First-principles data

Q: What does transition-state theory on RPBE//r2SCAN+rVV10 give for the etch step (*CH2)(*O)2SiF + H(g) → (*O)2SiHF + *CH2• (H• breaking the Si-C back bond, from the Si side; CH2 in place of one of the site's O neighbours) on hydroxylated α-cristobalite SiO2(101) surface with a single-silanol density of 4.9 OH/nm² (1.63 nm² cell) (remark: r2SCAN+rVV10 missed its lab check on barriers; semilocal DFT tends to lower or remove radicals' barriers)?
A: The log10 of the rate of crossing the barrier in s⁻¹ (from the gas at 1 Torr, per free site, 25 °C) is -12.5, the log10 of the rate of crossing the barrier in s⁻¹ (from the gas at 1 Torr, per free site, 250 °C) is -5.2 and the log10 of the rate of crossing the barrier in s⁻¹ (from the gas at 1 Torr, per free site, 600 °C) is -1.3.

Q: What does optB88-vdW//r2SCAN+rVV10 give for the reaction O-H* + Ru(EtCp)(dmpd) → O-Ru(EtCp)* + Hdmpd (Ru(EtCp)(dmpd) = (2,4-dimethylpentadienyl)(ethylcyclopentadienyl)ruthenium) on Cu2O(100) with 5.6 bridging OH per 100 Å² (model for the native oxide on copper) (1.43 nm² cell) (remark: not checked against measurements)?
A: The reaction energy (from the separated reactants to the adsorbed products) is -0.52 eV, the reaction energy (from the separated reactants to the separated products) is 0.36 eV and the desorption energy of the gaseous product is 0.88 eV.

Task: estimate the B2GP-PLYP-D3(BJ)//ωB97X-D3(BJ) result for the gas-phase dissociation AlCl(OH2) → Al(OH2) + Cl (remark: not checked against measurements; a structure keeps a stray imaginary mode).
Answer: bond dissociation energy at 0 K 5.13 eV

Q: What does ωB97X-D3(BJ) give for gaseous Ru(CO)4(N2)⁻ (doublet, in loosely held pieces, anion of: tetracarbonyl(dinitrogen)ruthenium)?
A: The zero-point energy is 1.022 eV.